DFT results

Within r2SCAN+rVV10, a (100)-oriented Pb4SnTe5 surface (I4/mmm, no. 139) (slab thickness = 9.1 Å) is found to have an electron affinity of 3.83 eV.
A neutral Ge-on-Au antisite defect (next to 1 Au and 2 Ge) in Ba2Au3Ge (Pmm2, no. 25) (24 atoms per supercell) was studied in vdW-DF3-opt2, where its average DOS within approximately ±0.4 eV of the Fermi level equals 0.529 states/eV per atom.
Within DFT-PBEsol, a (100)-oriented Zr2Co2Sn surface (P4/mbm, no. 127) (slab thickness = 14.2 Å) is found to have an E_surf of 1.96 J/m2.
Cu3CaYS4 (P-43m, no. 215) was studied in DFT (LDA), where its theoretical bandgap equals 1.07 eV.